First-principles data

Q: What does transition-state theory on rev-vdW-DF2//r2SCAN+rVV10 give for the reaction GeCl4(g) → GeCl3* + Cl* (dissociative adsorption) at two top atoms that surface each other across a trough (bare Si and bare Si) on H-covered Si(110) surface, apart from the reacting sites (1.25 nm² cell) (remark: r2SCAN+rVV10 missed its lab check on barriers)?
A: The log₁₀ of the rate of crossing the barrier from the gas, per free site, in s⁻¹, at p = 1 Torr and T = 800 °C is 4.2 and the log₁₀ of the rate of crossing the barrier from the gas, per free site, in s⁻¹, at p = 1 Torr and T = 1000 °C is 4.0.

Task: estimate the transition-state theory on rev-vdW-DF2//r2SCAN+rVV10 result for the etch step (*CH2)(*O)2SiF + H(g) → (*O)2SiHF + *CH2• (H• breaking the Si-C back bond, from the Si side; CH2 in place of one of the site's O neighbours) on OH-covered SiO$_{2}$ (101) surface (α-cristobalite model) with 4.9 (Si-O)3Si-OH groups per nm² (1.63 nm² cell) (remark: r2SCAN+rVV10 missed its lab check on barriers; semilocal DFT tends to lower or remove radicals' barriers).
Answer: log10 of the rate per vacant site in s⁻¹ for barrier crossing from the gas phase, 1 Torr and 25 °C -8.0, log10 of the rate per vacant site in s⁻¹ for barrier crossing from the gas phase, 1 Torr and 250 °C -2.6 and log10 of the rate per vacant site in s⁻¹ for barrier crossing from the gas phase, 1 Torr and 600 °C 0.3

Task: estimate the transition-state theory on HSE06-D3(BJ)//r2SCAN+rVV10 with a CCSD(T) cluster correction result for the etch step (*N)SiF3 + HCl(g) → *NH + SiClF3(g) (HCl breaking the last Si-N back bond; once the site has reacted with 2 HF) on (0001)-oriented β-Si$_{3}$N$_{4}$ covered by OH and NH species at respective areal densities of 6.0 and 6.0 per nm² (1.50 nm² cell) (remark: r2SCAN+rVV10 missed its lab check on barriers; the reference surface relaxed to a lower form; the surface is metastable, as it has a lower form).
Answer: base-10 logarithm of the reaction rate in s⁻¹ per unoccupied site, starting from the gaseous reactant at 1 Torr and 25 °C -11.4, base-10 logarithm of the reaction rate in s⁻¹ per unoccupied site, starting from the gaseous reactant at 1 Torr and 250 °C -5.6, base-10 logarithm of the reaction rate in s⁻¹ per unoccupied site, starting from the gaseous reactant at 1 Torr and 600 °C -2.4, log10 of the forward rate constant (s⁻¹) at 25 °C, starting from the adsorbed reactant -8.1, log10 of the forward rate constant (s⁻¹) at 250 °C, starting from the adsorbed reactant 0.6 and log10 of the forward rate constant (s⁻¹) at 600 °C, starting from the adsorbed reactant 5.2

Q: What does transition-state theory on RPBE//r2SCAN+rVV10 give for the reaction SiH3CH3(g) → SiH2CH3* + H* (dissociative adsorption) at the two atoms of one dimer (bare Ge and bare Ge) on clean 2×1 Si(001) with all top-layer sites occupied by germanium (2.36 nm² cell) (remark: r2SCAN+rVV10 missed its lab check on barriers)?
A: The log₁₀ of the rate of crossing the barrier from the gas, per free site, in s⁻¹, at p = 1 Torr and T = 400 °C is -4.0, the log₁₀ of the rate of crossing the barrier from the gas, per free site, in s⁻¹, at p = 1 Torr and T = 600 °C is -2.5, the log₁₀ of the rate of crossing the barrier from the gas, per free site, in s⁻¹, at p = 1 Torr and T = 800 °C is -1.6 and the log₁₀ of the rate of crossing the barrier from the gas, per free site, in s⁻¹, at p = 1 Torr and T = 1000 °C is -0.9.

Task: estimate the transition-state theory on rev-vdW-DF2//r2SCAN+rVV10 result for the etch step (*Ge)GeF3 + H2O(g) → *GeH + GeF3(OH)(g) (H2O breaking the last Ge-Ge back bond; once the site has reacted with 2 HF) on Ge(100)-(2×1), with one H on each dimer atom (1.28 nm² cell) (remark: r2SCAN+rVV10 missed its lab check on barriers).
Answer: base-10 logarithm of the reaction rate in s⁻¹ per unoccupied site, starting from the gaseous reactant at 1 Torr and 25 °C -27.1, base-10 logarithm of the reaction rate in s⁻¹ per unoccupied site, starting from the gaseous reactant at 1 Torr and 250 °C -14.6, base-10 logarithm of the reaction rate in s⁻¹ per unoccupied site, starting from the gaseous reactant at 1 Torr and 600 °C -7.7, log10 of the forward rate constant (s⁻¹) at 25 °C, starting from the adsorbed reactant -22.0, log10 of the forward rate constant (s⁻¹) at 250 °C, starting from the adsorbed reactant -7.7 and log10 of the forward rate constant (s⁻¹) at 600 °C, starting from the adsorbed reactant -0.1